Simulation summary

When a (110)-oriented surface of Nb2TaO6 (space group #136) is calculated with r2SCAN meta-GGA, the work function is 3.88 eV.

We ran r2SCAN meta-GGA on a (11-20)-oriented surface of Nb4CN3 (space group #187) and found that its work function is 4.48 eV.

When a (101)-oriented surface of GaPdBa2 (space group #11) is calculated with r2SCAN meta-GGA, the work function is 2.37 eV.

When a (001)-oriented surface of Cu2Te (space group #12) is calculated with r2SCAN meta-GGA, the work function is 4.38 eV.